Calculated properties

Crystal, System, Method, Remark, Bonded Cl–Hf distance [Å], Height relative to the topmost heavy atom of the surface before adsorption [Å]
α-quartz SiO2(0001) with a geminal silanol density of 9.7 nm⁻², "Cl atom (in Cl3Hf; bonded to Hf; one of 3 alike) of the adsorbed product of the step O-H* + HfCl4 → O-HfCl3* + HCl, coverage 0.70 per nm²", r2SCAN+rVV10, the product may have lower forms, 2.33, 2.4